We ran r²SCAN ΔSCF on a random atom in amorphous In-Ga-Zn-O (In:Ga:Zn = 2:3:1) (defect-free) (remark: not checked against measurements; a learned potential made the glass) and found that its core-level Ga 2p binding-energy shift (relative to its element's mean in the defect-free film, mean over 16 sites) is 0.09 eV, its core-level Ga 2p binding-energy shift (relative to its element's mean in the defect-free film, lowest of 16 sites) is -0.46 eV, its core-level Ga 2p binding-energy shift (relative to its element's mean in the defect-free film, highest of 16 sites) is 0.50 eV, its scatter (1σ) of the core-level Ga 2p binding-energy shift (over 16 sites) is 0.28 eV, its core-level Ga 2p binding-energy shift (relative to its element's mean in the defect-free film, mean over the 12 sites where it's bonded to 4 O) is 0.07 eV and its core-level Ga 2p binding-energy shift (relative to its element's mean in the defect-free film, mean over the 4 sites where it's bonded to 5 O) is 0.15 eV. When a Ga atom (with a share of the trapped electrons; neighbours O at 1.89, 1.94 and 1.96 Å; nearest metal Ga at 2.55 Å; 1.41 Å from the defect) at an O vacancy (charge 0; the missing O was bonded to 3 Ga; nearest metals Ga at 1.4 Å, Ga at 1.7 Å, Ga at 2.8 Å, Ga at 3.1 Å and Ga at 3.3 Å) in amorphous InGaO_x (In/Ga = 1/5) is calculated with LAK ΔSCF on r²SCAN geometries (remark: not checked against measurements; a learned potential made the glass; includes a lasting rearrangement of the glass), the core-level Ga 2p binding-energy shift (relative to its element's mean in the defect-free film) is -0.95 eV. We ran HSE06 ΔSCF on r²SCAN geometries on technetium at the gallium position in alpha-gallium nitride (charge 0, atom: Ga with 4 N at 1.95 to 1.98 Å, 5.0 Å from the defect) (remark: such values missed their lab check, which had only other elements) and found that its core-level Ga 2p binding-energy shift (relative to the perfect crystal) is 0.09 eV. We ran LAK ΔSCF on r²SCAN geometries on a random atom in amorphous In-Ga-Zn-O (In:Ga:Zn = 1:3:2) (defect-free) (remark: not checked against measurements; a learned potential made the glass) and found that its core-level Ga 2p binding-energy shift (relative to its element's mean in the defect-free film, mean over 16 sites) is -0.05 eV, its core-level Ga 2p binding-energy shift (relative to its element's mean in the defect-free film, lowest of 16 sites) is -0.56 eV, its core-level Ga 2p binding-energy shift (relative to its element's mean in the defect-free film, highest of 16 sites) is 0.33 eV, its scatter (1σ) of the core-level Ga 2p binding-energy shift (over 16 sites) is 0.22 eV, its core-level Ga 2p binding-energy shift (relative to its element's mean in the defect-free film, mean over the 13 sites where it's bonded to 4 O) is -0.04 eV and its core-level Ga 2p binding-energy shift (relative to its element's mean in the defect-free film, mean over the 3 sites where it's bonded to 5 O) is -0.07 eV. We ran LAK ΔSCF on r²SCAN geometries on the nearest metal to an H on metal at an O vacancy holding two H (charge 0) in amorphous In-Ga-Zn-O (In:Ga:Zn = 1:4:1) (remark: not checked against measurements; a learned potential made the glass; some sites include a lasting rearrangement of the glass) and found that its core-level Ga 2p binding-energy shift (relative to its element's mean in the defect-free film, mean over 11 sites where that is Ga) is -0.14 eV, its core-level Ga 2p binding-energy shift (relative to its element's mean in the defect-free film, lowest of 11 sites where that is Ga) is -0.52 eV, its core-level Ga 2p binding-energy shift (relative to its element's mean in the defect-free film, highest of 11 sites where that is Ga) is 0.14 eV and its scatter (1σ) of the core-level Ga 2p binding-energy shift (over 11 sites where that is Ga) is 0.19 eV. We ran LAK ΔSCF on r²SCAN geometries on a Ga atom (neighbours O at 1.83, 1.87, 1.89 and 1.93 Å; nearest metal Zn at 2.76 Å) in amorphous Ga-Zn oxide (Ga:Zn = 1:2) (defect-free, quenched sample 7) (remark: not checked against measurements; a learned potential made the glass) and found that its core-level Ga 2p binding-energy shift (relative to its element's mean in the defect-free film) is 0.42 eV. When a Ga atom (neighbours O at 1.89, 1.94, 1.99 and 2.00 Å; H at 1.66 Å; nearest metal Zn at 3.14 Å; 1.66 Å from the defect) at an O vacancy with one H 2.2 Å away (charge -1; as H on metal; the missing O was bonded to 2 Ga and 1 Zn; the metals nearest to the vacant site are Ga at 1.6 Å, Zn at 1.7 Å, Ga at 2.7 Å, Zn at 3.1 Å and Zn at 3.2 Å) in amorphous In-Ga-Zn oxide (In:Ga:Zn = 1:1:2) is calculated with r²SCAN ΔSCF (remark: not checked against measurements; a learned potential made the glass; metals trap two of the electrons, and in HSE06 such forms are almost never as stable as charge +1; includes a lasting rearrangement of the glass; without the cell's charged background, about 0.2 eV higher per unit of positive charge), the core-level Ga 2p binding-energy shift (relative to its element's mean in the defect-free film) is -0.16 eV. We ran HSE06 ΔSCF on a Ga atom (bonded to 2 N at 1.91 to 1.94 Å and 1 Ga at 2.47 Å; 2.5 Å from the defect's centre; 1.4 Å into the GaN from the interface at the Ga face (0001) of GaN) at an N vacancy with added F (charge 0; 0.2 Å into the GaN from the interface at the Ga face (0001) of GaN) in a stack of SiO$_{2}$ on polar-face GaN (remark: atoms' shifts narrowly missed their lab check; one small model of the interface) and found that its core-level Ga 2p binding-energy shift (relative to the mean line inside the GaN without the defect) is 0.25 eV. We ran HSE06 ΔSCF on a Ga atom (bonded to 3 N at 1.94 to 1.97 Å and 1 S at 2.27 Å; bonded to the added S; 1.5 Å into the Al0.25Ga0.75N from the interface at the N face (000-1) of Al0.25Ga0.75N) at an N dangling bond (backed by three Ga) with S in place of the N (charge 0; 0.5 Å into the Al0.25Ga0.75N from the interface at the N face (000-1) of Al0.25Ga0.75N) in a stack of Al$_{2}$O$_{3}$ layer on the (0001) surface of Al$_{0.25}$Ga$_{0.75}$N (remark: atoms' shifts narrowly missed their lab check; one small model of the interface; the glass has partly ordered) and found that its core-level Ga 2p binding-energy shift (relative to the mean line inside the Al0.25Ga0.75N without the defect) is 0.32 eV. When a Ga atom (bonded to 3 As at 2.45 to 2.57 Å and 1 S at 2.52 Å; bonded to the added S; 2.6 Å into the In0.5Ga0.5As from the interface) at an As dangling bond (backed by one As, one Ga and one In) with S in place of the As (charge 0; 1.3 Å into the In0.5Ga0.5As from the interface) in a stack of Al$_{2}$O$_{3}$ on arsenic-terminated (001) In$_{0.5}$Ga$_{0.5}$As is calculated with HSE06 ΔSCF (remark: atoms' shifts narrowly missed their lab check; one small model of the interface; the alloy is an ordered stand-in), the core-level Ga 2p binding-energy shift (relative to the same atom without the defect) is 0.13 eV. When a Ga atom (neighbours O at 1.89, 1.93, 1.97, 2.01 and 2.04 Å; nearest metal In at 3.01 Å) in amorphous In-Ga oxide (In:Ga = 1:1) (defect-free, quenched sample 7) is calculated with HSE06 ΔSCF on r²SCAN geometries (remark: not checked against measurements; a learned potential made the glass), the core-level Ga 2p binding-energy shift (relative to its element's mean in the defect-free film) is -0.04 eV. When a Ga atom (with a share of the trapped electrons; neighbours O at 1.89, 1.91 and 2.04 Å; nearest metal In at 2.59 Å; 2.1 Å from the defect) at an O vacancy (charge 0; the missing O was bonded to 3 In and 1 Ga; nearest metals In at 1.7 Å, Ga at 2.1 Å, In at 2.3 Å, In at 2.4 Å and Ga at 3.0 Å) in amorphous In-Ga oxide (In:Ga = 1:2) is calculated with HSE06 ΔSCF on r²SCAN geometries (remark: not checked against measurements; a learned potential made the glass), the core-level Ga 2p binding-energy shift (relative to its element's mean in the defect-free film) is -0.23 eV. We ran LAK ΔSCF on r²SCAN geometries on a Ga atom (neighbours O at 1.82, 1.83 and 1.90 Å; H at 1.57 Å; nearest metal In at 3.19 Å; 1.57 Å from the defect) at an O vacancy holding one H (charge -1; as H on metal; the missing O was bonded to 1 In and 2 Ga; nearest metals Ga at 1.8 Å, In at 2.4 Å, Ga at 2.8 Å, In at 3.4 Å and Ga at 3.5 Å) in amorphous In-Ga-Zn-O (In:Ga:Zn = 3:2:1) (remark: not checked against measurements; a learned potential made the glass; it may ionize in a larger cell; metals trap two of the electrons, and in HSE06 such forms are almost never as stable as charge +1; without the cell's charged background, about 0.2 eV higher per unit of positive charge) and found that its core-level Ga 2p binding-energy shift (relative to its element's mean in the defect-free film) is -0.35 eV. We ran HSE06 ΔSCF on r²SCAN geometries on the metal atom (of those within 4 Å) whose 1s level changes most at interstitial H (charge +1) in amorphous In-Ga-Zn-O (In:Ga:Zn = 3:1:2) (remark: not checked against measurements; a learned potential made the glass; without the cell's charged background, about 0.2 eV higher per unit of positive charge; some sites aren't minima in HSE06; some sites include a lasting rearrangement of the glass) and found that its core-level Ga 2p binding-energy shift (relative to its element's mean in the defect-free film, mean over 7 sites where that is Ga) is -0.01 eV, its core-level Ga 2p binding-energy shift (relative to its element's mean in the defect-free film, lowest of 7 sites where that is Ga) is -0.50 eV, its core-level Ga 2p binding-energy shift (relative to its element's mean in the defect-free film, highest of 7 sites where that is Ga) is 0.58 eV, its core-level Ga 2p binding-energy shift (relative to its element's mean in the defect-free film, mean over the 4 sites where it's bonded to 4 O) is 0.02 eV, its core-level Ga 2p binding-energy shift (relative to its element's mean in the defect-free film, mean over the 3 sites where it's bonded to 5 O) is -0.05 eV and its core-level In 3d binding-energy shift (relative to its element's mean in the defect-free film, mean over 11 sites where that is In) is 0.15 eV. We ran LAK ΔSCF on r²SCAN geometries on a Ga atom (with a share of the trapped electrons; neighbours O at 1.83, 1.90 and 1.95 Å; nearest metal Ga at 2.43 Å; 3.82 Å from the defect) at interstitial H (charge -1; as a hydroxyl; nearest metals Ga at 2.4 Å, Ga at 2.5 Å, Ga at 2.8 Å, Ga at 3.0 Å and Ga at 3.2 Å) in amorphous GaZnO_x (Ga/Zn = 5/1) (remark: not checked against measurements; a learned potential made the glass; metals trap two of the electrons; includes a lasting rearrangement of the glass; without the cell's charged background, about 0.2 eV higher per unit of positive charge) and found that its core-level Ga 2p binding-energy shift (relative to its element's mean in the defect-free film) is -1.07 eV. We ran LAK ΔSCF on r²SCAN geometries on a Ga atom (with a share of the trapped electrons; neighbours O at 1.91, 1.93 and 1.94 Å; nearest metal Zn at 2.37 Å; 4.08 Å from the defect) at an O vacancy holding one H (charge -1; as H on metal; the missing O was bonded to 2 Ga and 2 Zn; nearest metals Ga at 1.6 Å, Ga at 2.1 Å, Zn at 2.4 Å, Zn at 3.3 Å and Zn at 3.4 Å) in amorphous Ga-Zn oxide (Ga:Zn = 2:1) (remark: not checked against measurements; a learned potential made the glass; metals trap two of the electrons; includes a lasting rearrangement of the glass; without the cell's charged background, about 0.2 eV higher per unit of positive charge) and found that its core-level Ga 2p binding-energy shift (relative to its element's mean in the defect-free film) is -1.02 eV. We ran HSE06 ΔSCF on a Ga atom (bonded to 4 N at 1.95 to 1.96 Å; 3.4 Å from the defect's centre; 4.2 Å into the Al0.25Ga0.75N from the interface at the Ga face (0001) of GaN) (the lower in binding energy of 2 such) at interstitial H (charge +1; 5.3 Å into the Al0.25Ga0.75N from the interface at the Ga face (0001) of GaN) in a stack of pseudomorphic Al$_{0.25}$Ga$_{0.75}$N layer on a GaN(0001) substrate (remark: atoms' shifts narrowly missed their lab check; one small model of the interface; the alloy is an ordered stand-in; includes this model's interface dipole) and found that its core-level Ga 2p binding-energy shift (relative to the mean line inside the GaN without the defect) is 0.43 eV. When Cd on Ga's site in CuAu-I ordered InGaAs2 (P-4m2) (In and Ga in alternate (001) planes (the real alloy is mostly random), charge -1, atom: Ga with 4 As at 2.42 to 2.49 Å, 4.2 Å from the defect) is calculated with PBEsol ΔSCF on r²SCAN geometries (remark: such values missed their lab check, which had only other elements; one k-point can split like atoms by about 0.3 eV), the core-level Ga 2p binding-energy shift (relative to the perfect crystal) is -0.26 eV. When a Ga atom (with a share of the trapped electrons; neighbours O at 1.96, 2.00, 2.03 and 2.22 Å; nearest metal Ga at 2.48 Å; 1.63 Å from the defect) at an O vacancy holding one H (charge -1; as H on metal; the missing O was bonded to 1 In, 2 Ga and 1 Zn; nearest metals Ga at 1.6 Å, Ga at 1.6 Å, Zn at 2.1 Å, In at 2.1 Å and In at 3.7 Å) in amorphous In-Ga-Zn-O (In:Ga:Zn = 2:1:1) is calculated with HSE06 ΔSCF on r²SCAN geometries (remark: not checked against measurements; a learned potential made the glass; it may ionize in a larger cell; metals trap two of the electrons, and in HSE06 such forms are almost never as stable as charge +1; without the cell's charged background, about 0.2 eV higher per unit of positive charge), the core-level Ga 2p binding-energy shift (relative to its element's mean in the defect-free film) is -0.18 eV. We ran r²SCAN ΔSCF on a Ga atom (with a share of the trapped electrons; neighbours O at 1.91, 1.92 and 1.96 Å; nearest metal In at 2.80 Å; 1.59 Å from the defect) at an O vacancy with one H 3.3 Å away (charge -1; as H on metal; the missing O was bonded to 2 Ga and 1 Zn; the metals nearest to the vacant site are Ga at 1.6 Å, In at 2.0 Å, Ga at 2.2 Å, Zn at 3.3 Å and In at 3.7 Å) in amorphous In-Ga-Zn-O (In:Ga:Zn = 10:1:1) (remark: not checked against measurements; a learned potential made the glass; it may ionize in a larger cell; metals trap two of the electrons, and in HSE06 such forms are almost never as stable as charge +1; includes a lasting rearrangement of the glass; without the cell's charged background, about 0.2 eV higher per unit of positive charge) and found that its core-level Ga 2p binding-energy shift (relative to its element's mean in the defect-free film) is -0.67 eV. When a Ga atom (neighbours O at 1.83, 1.86, 1.88 and 1.91 Å; nearest metal Ga at 2.84 Å; 2.13 Å from the defect) at an O vacancy (charge +2; the missing O was bonded to 1 Ga and 2 Zn; nearest metals Zn at 2.1 Å, Ga at 2.1 Å, Zn at 2.9 Å, In at 2.9 Å and Ga at 3.1 Å) in amorphous InGaZnO4 (cooled at 3 K/ps) is calculated with LAK ΔSCF on r²SCAN geometries (remark: not checked against measurements; a learned potential made the glass; includes a lasting rearrangement of the glass; without the cell's charged background, about 0.2 eV higher per unit of positive charge), the core-level Ga 2p binding-energy shift (relative to its element's mean in the defect-free film) is 0.50 eV. We ran r²SCAN ΔSCF on a Ga atom (neighbours O at 1.87, 1.89, 1.90 and 1.93 Å; H at 1.86 Å; nearest metal In at 3.12 Å; 1.86 Å from the defect) at an O vacancy holding one H (charge -1; as H on metal; the missing O was bonded to 2 In and 1 Ga; nearest metals Ga at 1.9 Å, In at 2.1 Å, In at 2.3 Å, In at 3.2 Å and Ga at 3.3 Å) in amorphous InGaO_x (In/Ga = 2/1) (remark: not checked against measurements; a learned potential made the glass; metals trap two of the electrons, and in HSE06 such forms are almost never as stable as charge +1; without the cell's charged background, about 0.2 eV higher per unit of positive charge) and found that its core-level Ga 2p binding-energy shift (relative to its element's mean in the defect-free film) is -0.07 eV. We ran LAK ΔSCF on r²SCAN geometries on a Ga atom (neighbours O at 1.82, 1.82, 1.86 and 1.90 Å; nearest metal Ga at 3.17 Å) in amorphous InGaO_x (In/Ga = 3/1) (sample 7, generated by quenching, no defect introduced) (remark: not checked against measurements; a learned potential made the glass) and found that its core-level Ga 2p binding-energy shift (relative to its element's mean in the defect-free film) is -0.39 eV. We ran HSE06 ΔSCF on a Ga atom (bonded to 5 O at 1.88 to 2.02 Å; bonded to the added O; 0.3 Å into the amorphous InGaZn4O7 from the interface) at interstitial O (charge -2; 0.6 Å into the amorphous Al2O3 from the interface) in a stack of amorphous Al2O3 on amorphous InGaZn4O7 (remark: atoms' shifts narrowly missed their lab check; one small model of the interface; includes a wider rearrangement of the stack) and found that its core-level Ga 2p binding-energy shift (relative to the mean line inside the amorphous InGaZn4O7 without the defect) is -0.74 eV. We ran r²SCAN ΔSCF on the V$_\text{Ga}$–S$_\text{O}$ center in β-Ga$_{2}$O$_{3}$ (charge -3, on the Ga site with 4 O at 1.84 to 1.87 Å, the Ga site with 4 O at 1.84 to 1.87 Å, the Ga site with 4 O at 1.84 to 1.87 Å and the O site with 3 Ga at 1.84 to 1.94 Å, atom: Ga with 5 O at 1.95 to 2.12 Å and 1 S at 2.23 Å, 2.2 Å from the defect) (remark: such values missed their lab check, which had only other elements) and found that its core-level Ga 2p binding-energy shift (relative to the same site in the perfect crystal) is -0.95 eV, its core-level Ga 2p binding-energy shift (relative to the mean over Ga's sites in the perfect crystal) is -0.99 eV, its initial-state part of the Ga 2p shift (relative to the same site in the perfect crystal) is -0.69 eV and its final-state (screening) part of the Ga 2p shift (relative to the same site in the perfect crystal) is -0.26 eV. We ran HSE06 ΔSCF on a Ga atom (bonded to 4 O at 1.89 to 2.01 Å and 1 F at 1.95 Å; bonded to the added F; 1.1 Å into the amorphous In3GaZn2O8 from the interface) at an O vacancy with added 2 F (charge 0; 0.7 Å into the amorphous In3GaZn2O8 from the interface) in a stack of a-Al$_{2}$O$_{3}$ on a-In$_{3}$GaZn$_{2}$O$_{8}$ (remark: atoms' shifts narrowly missed their lab check; one small model of the interface) and found that its core-level Ga 2p binding-energy shift (relative to the same atom without the defect) is 0.34 eV. We ran PBEsol ΔSCF on HSE06 geometries on a Ga atom (bonded to 4 O at 1.79 to 1.92 Å; 2.7 Å from the defect's centre; 6.8 Å into the amorphous InGaZnO4 from the interface) at an O vacancy (charge +2; 6.3 Å into the amorphous InGaZnO4 from the interface) in a stack of amorphous HfO2 on amorphous InGaZnO4 (remark: atoms' shifts narrowly missed their lab check; one small model of the interface; includes a wider rearrangement of the stack; atoms move off their sites) and found that its core-level Ga 2p binding-energy shift (relative to the same atom without the defect) is 0.26 eV, its initial-state part of the Ga 2p shift (relative to the same atom without the defect) is 0.37 eV and its final-state (screening) part of the Ga 2p shift (relative to the same atom without the defect) is -0.11 eV. When a Ga atom (bonded to 3 N at 1.85 to 1.88 Å; 2.4 Å from the defect's centre; 4.1 Å into the Al0.25Ga0.75N from the interface at the N face (000-1) of Al0.25Ga0.75N) at an N vacancy (charge +3; 3.3 Å into the Al0.25Ga0.75N from the interface at the N face (000-1) of Al0.25Ga0.75N) in a stack of Si$_{3}$N$_{4}$ on polar-face Al$_{0.25}$Ga$_{0.75}$N is calculated with HSE06 ΔSCF (remark: atoms' shifts narrowly missed their lab check; one small model of the interface; not converged with the cell's size), the core-level Ga 2p binding-energy shift (relative to the mean line inside the Al0.25Ga0.75N without the defect) is 1.88 eV. When Be on Ga's site in zinc-blende GaP (F-43m) (charge -1, atom: Ga with 4 P at 2.35 to 2.37 Å, 3.8 Å from the defect) is calculated with r²SCAN ΔSCF (remark: such values missed their lab check, which had only other elements; one k-point can split like atoms by about 0.3 eV), the core-level Ga 2p binding-energy shift (relative to the perfect crystal) is -0.34 eV, the initial-state part of the Ga 2p shift (relative to the perfect crystal) is -0.34 eV and the final-state (screening) part of the Ga 2p shift (relative to the perfect crystal) is 0.00 eV. We ran HSE06 ΔSCF on r²SCAN geometries on a Ga atom (neighbours O at 1.90, 1.92, 2.06 and 2.12 Å; H at 1.60 Å; nearest metal Zn at 2.86 Å; 1.6 Å from the defect) at interstitial H (charge -1; as H on metal; nearest metals Ga at 1.6 Å, In at 2.1 Å, Zn at 2.9 Å, Zn at 3.4 Å and Zn at 3.4 Å) in amorphous In-Ga-Zn oxide (In:Ga:Zn = 1:2:1) (remark: not checked against measurements; a learned potential made the glass; usually not the lowest form at this charge; includes a lasting rearrangement of the glass; without the cell's charged background, about 0.2 eV higher per unit of positive charge) and found that its core-level Ga 2p binding-energy shift (relative to its element's mean in the defect-free film) is 0.08 eV. We ran LAK ΔSCF on r²SCAN geometries on a Ga atom (with a share of the trapped electrons; neighbours O at 1.86, 1.87 and 1.89 Å; nearest metal Ga at 2.58 Å; 2.88 Å from the defect) at interstitial H (charge -1; as a hydroxyl; nearest metals Zn at 2.6 Å, Ga at 2.6 Å, Zn at 2.7 Å, Zn at 2.8 Å and Ga at 2.9 Å) in amorphous GaZnO_x (Ga/Zn = 1/1) (remark: not checked against measurements; a learned potential made the glass; metals trap two of the electrons; without the cell's charged background, about 0.2 eV higher per unit of positive charge) and found that its core-level Ga 2p binding-energy shift (relative to its element's mean in the defect-free film) is -0.49 eV. We ran HSE06 ΔSCF on r²SCAN geometries on the Ga$_\text{Zr}$–Ga$_\text{Zr}$ center in monoclinic ZrO$_{2}$ (charge -2, atom: Ga with 6 O at 1.94 to 2.32 Å, part of the defect) (remark: such values missed their lab check, which had only other elements) and found that its core-level Ga 2p binding-energy shift (relative to Ga on Zr's site at charge -1) is -0.32 eV.